orthorhombic Zn₆TiZr₅ (Cmmm, no. 65), (0 1 0) surface plane, 6.9 Å thick film by r2SCAN+rVV10 → workfunction 4.10 eV
tetragonal FeLaCN (P4/nmm, no. 129), (1 0 0) surface plane, 9.0 Å thick film by HSE06 → workfunction 2.70 eV
CoPtNi2Al4 (P4mm), (110) surface, 4.1 Å film by PBEsol → workfunction 4.86 eV
monoclinic Mo₃Hf₂Si₄ (P2₁/c, no. 14), (0 1 0) surface plane, 13.4 Å thick film by PBEsol → workfunction 3.90 eV
ZnW₂Ti₃, thin film exposing the (110) face, t ≈ 9 Å, outermost Ti atoms replaced with Hf by HSE06 → workfunction 4.54 eV
orthorhombic Al₆CoRh₂Ru₃ (Immm, no. 71), (0 0 1) surface plane, 18.8 Å thick film by PBEsol → workfunction 4.80 eV
Ni₂PtCo₂, thin film exposing the (001) face, t_film ≈ 8 Å, surface ∥ parent {110}_tet, Mn replacing the outermost Co by HISS → workfunction 3.24 eV
Sr₄Sb₂N, thin film exposing the (100) face, approximately 10 Å thick, indexed in the unit cell of the ordered structure by r2SCAN → workfunction 3.62 eV
Hf5AlPb2 (I4/mcm), (101) surface, 4.9 Å film by HSE03 → workfunction 4.24 eV
YTe₂, thin film exposing the (100) face, t ≈ 11 Å, outermost Te atoms replaced with S by HSE06 → workfunction 6.12 eV
triclinic Cu₅Pt₄Co (P1̄, no. 2), (0 0 1) surface plane, 11.3 Å thick film by vdW-DF-C09 → workfunction 5.16 eV
tetragonal ZnPt₂Sc (I4̄m2, no. 119), (1 0 0) surface plane, 7.6 Å thick film by HSEsol → workfunction 4.26 eV
orthorhombic AlInBP₃ (Imm2, no. 44), (0 1 0) surface plane, 5.5 Å thick film by LDA (remark: doubtful) → workfunction 4.96 eV
orthorhombic Hf₂N (Pnnm, no. 58), (0 1 0) surface plane, 10.9 Å thick film by optB88-vdW → workfunction 3.59 eV
rhombohedral Ga₃Rh₄Sc (R3̄m, no. 166), (101̄0) surface plane, 6.2 Å thick film by optB88-vdW → workfunction 4.44 eV
ZnPt₅Mn₂, thin film exposing the (100) face, around 8 Å thick, {110} surface in the parent cubic setting, substitutional V on the outermost Mn sites by HSE06 (remark: doubtful) → workfunction 4.67 eV
Cr3C (Pnma), (001) surface, 11.2 Å film by r2SCAN+rVV10 → workfunction 4.65 eV
rhombohedral TiSrSb₂ (R3̄m, no. 166), (112̄0) surface plane, 6.2 Å thick film by r2SCAN → workfunction 3.48 eV
monoclinic In₃CuAgAu (C2/m, no. 12), (1 1 0) surface plane, 14.1 Å thick film by PBEsol → workfunction 4.31 eV
trigonal Cd₂EuSb₂ (P3̄m1, no. 164), (101̄1) surface plane, 10.7 Å thick film by PBEsol → workfunction 3.54 eV
orthorhombic NiIrY₂ (Amm2, no. 38), (0 1 0) surface plane, 11.6 Å thick film by TM → workfunction 3.48 eV
cubic UCs₂Br₆ (Fm3̄m, no. 225), (1 1 1) surface plane, 12.7 Å thick film by PBEsol (remark: doubtful) → workfunction 3.92 eV
hexagonal PtCaGe (P6̄2m, no. 189), (101̄0) surface plane, 18.2 Å thick film by vdW-DF2 → workfunction 3.31 eV
cubic MoNaF₆ (Fm3̄m, no. 225), (0 0 1) surface plane, 12.6 Å thick film by SOGGA → workfunction 5.27 eV